DFT results

Calculations on an Al atom (bonded to 3 C, and to Ge of the surface) of intact adsorbed AlEt3 on Ge(100)-p(2×2) (clean, buckled dimers) (at a coverage of 0.78/nm²) with HSE06 ΔSCF on r2SCAN+rVV10 geometries (remark: not checked against measurements; at best metastable, as a reacted form is lower) yield a core-level Al 2p3/2 binding-energy shift (relative to Al bonded to 3 C in gaseous AlEt3) of -2.64 eV.
Calculations on an O atom (bonded to 3 In and 1 Ga at 1.96 to 2.44 Å) in amorphous In-Ga-O with In:Ga = 3:1 (no defects, quench #7) with r2SCAN with semicore states (remark: such values missed their lab check; a learned potential made the glass) yield a quadrupole coupling C_Q of ¹⁷O of -3.21 MHz.
With LAK on r2SCAN geometries, we obtain for an O atom (bonded to 3 In; 3.67 Å from the defect) at two interstitial H from a split H2 (charge 0; as one H on metal and a hydroxyl; the metals nearest to either H are In at 1.7 Å, Zn at 2.5 Å, Ga at 2.6 Å, In at 2.6 Å and Ga at 3.0 Å) in amorphous In-Ga-Zn oxide (In:Ga:Zn = 2:1:1) (remark: such values missed their lab check; a learned potential made the glass; the structure isn't a minimum in HSE06) a quadrupole coupling C_Q of ¹⁷O of 5.28 MHz.
Calculations on an O atom (neighbours Zn at 1.94 Å (which has 4 O), Zn at 1.95 Å (4 O), Zn at 2.00 Å (4 O), Zn at 2.16 Å (5 O)) in amorphous Ga-Zn oxide (Ga:Zn = 1:5) (defect-free, quenched sample 7, 1 eV broadening, energy scale calibrated to ZnO's measured peak) with r2SCAN with a full core hole (remark: such values missed their lab check; a learned potential made the glass) yield an onset of the O K-edge absorption (where the cross-section reaches 0.25 Mb) of 532.09 eV, a centroid of the O K-edge absorption (over 528 to 548 eV) of 538.18 eV, a peak energy of the O K-edge absorption (1st of 2 peaks) of 534.6 eV and a peak energy of the O K-edge absorption (2nd of 2 peaks) of 541.3 eV.